At the r2SCAN+rVV10 level, an intact Si-O bond near the interface of amorphous SiO2 on (-201) β-Ga2O3 (1.7 Å into the amorphous SiO2 from interface 1, total charge 0, reaction: Si-O + a free H atom → Si• + H-O) (remark: one path at one site in one model; the bonds that change differ from those named; an end point may not be fully relaxed; a higher saddle may be missing; more than one step, with one saddle converged; not checked against measurements) shows an energy of the transition state relative to the neutral site alone and a free H atom of 0.81 eV.